First-principles data

crystal & case & method & remark & computed centre of gravity of the majority-spin impurity band in the band gap above the top of the valence band [eV] & computed lower edge of the majority-spin in-gap impurity band relative to the VBM [eV] & computed majority-spin in-gap impurity band maximum above the valence band edge [eV] & majority-spin in-gap impurity band (IB) filling factor [%] & Si-projected weight of the in-gap impurity band (majority spin) [%] & projection of the spin-up (majority) in-gap impurity band onto the atoms adjacent to Si [%] \\
\hline
AlP (F-43m) with Si on 1.56% of the P sites (3.8×10²⁰ cm⁻³) & periodic array of neutral dopants, at the undoped r2SCAN lattice, site symmetry -43m, no spin-orbit coupling & TASK on r2SCAN geometries & not checked against measurements; another form is close in energy, and other methods may prefer it; its carriers are neither clearly free nor bound; the valence band edge is ill-defined & 0.10 & -0.03 & 0.19 & 100 & 17 & 11 \\